| Compound | Symmetry | Functional | Heat of formation [eV per atom] | experiment |
|---|---|---|---|---|
| Mo4Mn2Al3C3 | C2/c | r2SCAN meta-GGA | -0.16 | - |
| CsTe2O6 | Fd-3m | r2SCAN meta-GGA | -1.28 | - |
| TlGaPaCl6 | P-31c | r2SCAN+rVV10 | -1.70 | - |
| AuRuY2 | P4/mmm | r2SCAN meta-GGA | -0.67 | - |
| SrLa2Co | P-3m1 | r2SCAN meta-GGA | 0.04 | - |
| NaRb2GeAs2 | Ibam | r2SCAN+rVV10 | -0.46 | - |
| zirconium disilicide (ZrSi2) | P6_222 | r2SCAN meta-GGA | -0.49 | ZrSi2 (C49, Cmcm): formation enthalpy = -159 kJ/mol (298 K) |
| AcLiOBr2 | P4/nmm | r2SCAN meta-GGA | -2.65 | - |
| V4CrNiO12 | P1 | r2SCAN+U | -2.21 | - |
| UGeSe | I4/mmm | r2SCAN meta-GGA | -1.07 | - |
| Dy5Tl3 | I4/mcm | r2SCAN meta-GGA | -0.43 | - |
| Rb2RuO4 | Pnma | r2SCAN meta-GGA | -1.48 | - |
| Mn5Rh6In | Immm | r2SCAN meta-GGA | -0.45 | - |
| Ni2SrSi2 | Fddd | r2SCAN meta-GGA | -0.55 | - |
| Eu2BiNbO6 | C2/m | r2SCAN meta-GGA | -2.66 | - |
| AlIn2Pt3Zr3 | Amm2 | r2SCAN meta-GGA | -1.01 | - |
| NpCrCaO6 | P-31c | r2SCAN+U | -2.71 | - |
| MnBr2F8 | P-1 | r2SCAN+rVV10 | -1.43 | - |
| BaNi2Cu | R3m | r2SCAN meta-GGA | 0.01 | - |
| AuAlTe2 | P-1 | r2SCAN+rVV10 | -0.28 | - |
| FePd9Au2 | P4/mmm | r2SCAN meta-GGA | -0.10 | - |
| Cr6P7O24 | P2_1/m | r2SCAN+U | -2.35 | - |
| Ga8Fe4La | I4/mmm | r2SCAN meta-GGA | -0.24 | - |
| IrRh5Ta6 | Immm | r2SCAN meta-GGA | -0.53 | - |